Mn2(SO4)3 (R-3): calculated and measured properties

Density
- calculated, r2SCAN+U: 3.03 g/cm³
- calculated, DFT-r2SCAN: 3.05 g/cm³
- experiment: 3.24 g/cm³ (hexagonal)